[DFT (PBEsol)] MgRuCo2C (P4/mmm), +3% biaxial strain in the (001) plane, other dimensions held: ΔE vs. the undeformed cell = 28.68 meV atom⁻¹, average in-plane stress (σ_xx + σ_yy)/2 (tensile > 0) = 12.77 GPa
[DFT (PBEsol)] SrPb2SnTe3S (Pm), +2% uniaxial strain along [100] (remark: doubtful): m_h* (harmonic average over directions) = 0.129 m₀
[PET-OMat-S (machine-learned potential)] TiPt7 (I4/mmm): C44 = 92.87 GPa, Poisson's ratio (Voigt–Reuss–Hill average) = 0.363, polycrystalline longitudinal elastic wave velocity v_l = 4.149 km/s, aggregate shear-wave velocity V_S = 1.926 km/s, Θ_D (elastic) = 259.1 K
[DFT (PBEsol)] PbRb2Se2O8 (R-3m, #166): Θ_D (elastic) = 239.9 K
[HSE06 hybrid DFT] TaRuCo (P63/mmc) (remark: doubtful: it includes the strain energy of another functional's geometry): formation enthalpy = -0.20 eV per atom
[HSE06+D3] C3H9ClSi (P21/m), +5.4% shear strain between [001] and [010] (remark: doubtful): m_h* (harmonic average over directions) = 2.327 m₀
[DD-RSH-CAM] hafnium silicate (HfSiO4) (Cmmm, #65), +2.4% (010) biaxial strain: theoretical E_g = 4.66 eV [measured: unstrained HfSiO4 (amorphous): band gap = 6.0 eV]
[DFT (PBEsol)] CdBaNaSb (P42/mmc, #131): cell volume per atom = 30.9 Å^3/atom